Simulation summary

r²SCAN predicts that BiHgOS in C2 has an electron effective mass m* of 0.39 m₀.

r2SCAN+rVV10 gives K4SnSiS6 in P1 an electron effective mass m* of 1.30 m₀.

r²SCAN predicts that monoclinic Au1 Cu1 S2 Se2 in P2$_{1}$/m, no. 11 has an electron effective mass m* of 0.33 m₀.

r²SCAN gives monoclinic Fe2 Sb2 Ta1 V1 in Pm, no. 6 an electron effective mass m* of 0.51 m₀.

r2SCAN+rVV10 gives orthorhombic I1 Se1 Y1 in Pmmn, no. 59 an electron effective mass m* of 1.00 m₀.

r²SCAN predicts that La2H2TeSe in P-3m1 has an electron effective mass m* of 0.42 m₀.

r2SCAN+rVV10 gives monoclinic C$_{10}$H$_{8}$CdCl$_{2}$I$_{2}$N$_{2}$ in P2$_{1}$/c, no. 14 an electron effective mass m* of 7.70 m₀.

r2SCAN+rVV10 gives C18H14ClP in P-1 an electron effective mass m* of 4.30 m₀.

r²SCAN predicts that monoclinic Ag1 Nb2 O6 in P2$_{1}$/c, no. 14 has an electron effective mass m* of 4.60 m₀.

r2SCAN+U predicts that rhombohedral F6 Mg1 Ni1 in R$\bar{3}$, no. 148 has an electron effective mass m* of 11.00 m₀.

r²SCAN predicts that Li6GeBr8 in Fm-3m has an electron effective mass m* of 0.55 m₀.

r2SCAN+U predicts that triclinic O24 Sc7 V9 in P1, no. 1 has an electron effective mass m* of 25.00 m₀.